{"formula": "amorphous In-Ga oxide (In:Ga = 1:2)", "case": "O atom (bonded to 2 In and 1 Ga; 3.79 Å from the defect) at interstitial H (charge +1; as a hydroxyl; nearest metals Ga at 2.3 Å, In at 2.5 Å, In at 2.5 Å, Ga at 2.7 Å and Ga at 2.9 Å)", "xc": "r2SCAN meta-GGA", "remark": "such values missed their lab check; a learned potential made the glass", "electric quadrupole coupling constant C_Q of the O-17 nucleus [MHz]": 6.03, "quadrupolar asymmetry": 0.40}
{"formula": "dissociative electron capture by gaseous CoF(CO)2 to give Co(CO)2 + F⁻", "xc": "PBE0-D3(BJ)//ωB97X-D3(BJ)", "remark": "not checked against measurements; the double hybrid and the other functionals disagree", "thermochemical threshold Eth(0 K) [eV]": 1.37}